DFT results

Y3Ni2Si4 [C2/m] was studied in r2SCAN meta-GGA, where its Y-4d N(E_F) per eV per Y atom equals 0.65, its Ni-3d N(E_F) per eV per Ni atom equals 0.59 and its Si-3p N(E_F) per eV per Si atom equals 0.26.
Within r²SCAN+rVV10, LaTe3 [Cmcm] is found to have a La-5d N(E_F) per eV per La atom of 0.026, a La-4f N(E_F) per eV per La atom of 0.024, a Te-5s N(E_F) per eV per Te atom of 0.015 and a Te-5p N(E_F) per eV per Te atom of 0.22.
Within r2SCAN meta-GGA, tetragonal Ba2Ga3PdSn4 [P-4m2, #115] is found to have a Ba-5d N(E_F) per eV per Ba atom of 0.34, a Pd-4d N(E_F) per eV per Pd atom of 0.25, a Ga-4s N(E_F) per eV per Ga atom of 0.092, a Ga-4p N(E_F) per eV per Ga atom of 0.23, a Sn-5s N(E_F) per eV per Sn atom of 0.068 and a Sn-5p N(E_F) per eV per Sn atom of 0.39.
Within r2SCAN meta-GGA, tetragonal InSn2Y5 [I4/mcm, #140] is found to have an Y-4d N(E_F) per eV per Y atom of 0.65, an In-5s N(E_F) per eV per In atom of 0.002, an In-5p N(E_F) per eV per In atom of 0.16, a Sn-5s N(E_F) per eV per Sn atom of 0.020 and a Sn-5p N(E_F) per eV per Sn atom of 0.16.
monoclinic Cu8Ga3La3 [C2/m, #12] was studied in r2SCAN meta-GGA, where its La-5d N(E_F) per eV per La atom equals 0.87, its La-4f N(E_F) per eV per La atom equals 0.092, its Cu-3d N(E_F) per eV per Cu atom equals 0.11, its Ga-4s N(E_F) per eV per Ga atom equals 0.047 and its Ga-4p N(E_F) per eV per Ga atom equals 0.59.
Pd2Bi [I4/mmm] was studied in r2SCAN meta-GGA, where its Pd-4d N(E_F) per eV per Pd atom equals 0.25, its Bi-6s N(E_F) per eV per Bi atom equals 0.086 and its Bi-6p N(E_F) per eV per Bi atom equals 0.41.
tetragonal Ca2Cu4Mg [I4/mcm, #140] was studied in r2SCAN meta-GGA, where its Ca-3d N(E_F) per eV per Ca atom equals 0.40 and its Cu-3d N(E_F) per eV per Cu atom equals 0.061.
Within r2SCAN meta-GGA, Cr2NiPt5 [Pbam] is found to have a Cr-3d N(E_F) per eV per Cr atom of 1.01, a Ni-3d N(E_F) per eV per Ni atom of 0.87 and a Pt-5d N(E_F) per eV per Pt atom of 0.58.
Au5Sn4Sb [R-3m] was studied in r2SCAN meta-GGA, where its Au-5d N(E_F) per eV per Au atom equals 0.10, its Sn-5s N(E_F) per eV per Sn atom equals 0.074, its Sn-5p N(E_F) per eV per Sn atom equals 0.61, its Sb-5s N(E_F) per eV per Sb atom equals 0.038 and its Sb-5p N(E_F) per eV per Sb atom equals 0.71.
Within r²SCAN+rVV10, orthorhombic AuCa2Sb [Amm2, #38] is found to have a Ca-3d N(E_F) per eV per Ca atom of 0.24, an Au-5d N(E_F) per eV per Au atom of 0.020, a Sb-5s N(E_F) per eV per Sb atom of 0.003 and a Sb-5p N(E_F) per eV per Sb atom of 0.27.
monoclinic La3PtRu [P21/c, #14] was studied in r2SCAN meta-GGA, where its La-5d N(E_F) per eV per La atom equals 0.89, its La-4f N(E_F) per eV per La atom equals 0.081, its Ru-4d N(E_F) per eV per Ru atom equals 0.33 and its Pt-5d N(E_F) per eV per Pt atom equals 0.11.
tetragonal CuY3 [P4/mmm, #123] was studied in r2SCAN meta-GGA, where its Y-4d N(E_F) per eV per Y atom equals 0.95 and its Cu-3d N(E_F) per eV per Cu atom equals 0.15.
rhombohedral In2Li3 [R-3m, #166] was studied in r2SCAN meta-GGA, where its In-5s N(E_F) per eV per In atom equals 0.043 and its In-5p N(E_F) per eV per In atom equals 0.40.
Within r2SCAN meta-GGA, Hf2NbB6 [P6/mmm] is found to have a Hf-5d N(E_F) per eV per Hf atom of 0.33, a Nb-4d N(E_F) per eV per Nb atom of 0.67 and a B-2p N(E_F) per eV per B atom of 0.076.
orthorhombic Mo5VW6 [Immm, #71] was studied in r2SCAN meta-GGA, where its V-3d N(E_F) per eV per V atom equals 0.57, its W-5d N(E_F) per eV per W atom equals 0.30 and its Mo-4d N(E_F) per eV per Mo atom equals 0.42.
rhombohedral As2PuY [R-3m, #166] was studied in r2SCAN meta-GGA, where its Y-4d N(E_F) per eV per Y atom equals 0.079, its Pu-6d N(E_F) per eV per Pu atom equals 0.077, its Pu-5f N(E_F) per eV per Pu atom equals 0.092, its As-4s N(E_F) per eV per As atom equals 0.00 and its As-4p N(E_F) per eV per As atom equals 0.046.
Within r2SCAN meta-GGA, hexagonal CuGa [P6/mmm, #191] is found to have a Cu-3d N(E_F) per eV per Cu atom of 0.12, a Ga-4s N(E_F) per eV per Ga atom of 0.079 and a Ga-4p N(E_F) per eV per Ga atom of 0.36.
orthorhombic In3Mg3Zr2 [Pmmm, #47] was studied in r2SCAN meta-GGA, where its Zr-4d N(E_F) per eV per Zr atom equals 1.01, its In-5s N(E_F) per eV per In atom equals 0.011 and its In-5p N(E_F) per eV per In atom equals 0.16.
Within r2SCAN meta-GGA, Fe2NiB2 [P4/mbm] is found to have a Fe-3d N(E_F) per eV per Fe atom of 0.66, a Ni-3d N(E_F) per eV per Ni atom of 0.42 and a B-2p N(E_F) per eV per B atom of 0.17.
Within r2SCAN meta-GGA, orthorhombic Hf11Ni4Zn9 [Cmmm, #65] is found to have a Hf-5d N(E_F) per eV per Hf atom of 0.70, a Ni-3d N(E_F) per eV per Ni atom of 0.31 and a Zn-3d N(E_F) per eV per Zn atom of 0.014.
Within r2SCAN meta-GGA, tetragonal HfZr8 [I4/mmm, #139] is found to have a Hf-5d N(E_F) per eV per Hf atom of 1.02 and a Zr-4d N(E_F) per eV per Zr atom of 1.24.
Within r2SCAN meta-GGA, orthorhombic BaCa5Mg6 [Cmmm, #65] is found to have a Ba-5d N(E_F) per eV per Ba atom of 1.45 and a Ca-3d N(E_F) per eV per Ca atom of 0.81.
Within r2SCAN meta-GGA, Ag3Au2Zn4 [C2/m] is found to have an Ag-4d N(E_F) per eV per Ag atom of 0.038, an Au-5d N(E_F) per eV per Au atom of 0.057 and a Zn-3d N(E_F) per eV per Zn atom of 0.005.
tetragonal Ga10La2Mn [I4/mmm, #139] was studied in r2SCAN meta-GGA, where its La-5d N(E_F) per eV per La atom equals 0.27, its La-4f N(E_F) per eV per La atom equals 0.13, its Mn-3d N(E_F) per eV per Mn atom equals 0.48, its Ga-4s N(E_F) per eV per Ga atom equals 0.052 and its Ga-4p N(E_F) per eV per Ga atom equals 0.17.